transition state of the gas-phase protolysis Sc(Me-amd)Cp2 + HI → Sc(Me-amd)CpI + CpH, singlet path; Me-amd: N,N'-dimethylacetamidinate
functional: ωB97X-D3(BJ)
r(Sc–C) for the bond being broken: 2.54 Å
Sc-C Mayer bond order (breaking bond): 1.38
r(H–I) for the bond being broken: 1.82 Å
H-I Mayer bond order (breaking bond): 0.58
interatomic distance R(Sc-I) of the incipient bond: 3.37 Å
Sc–I Mayer bond order (forming bond): 0.32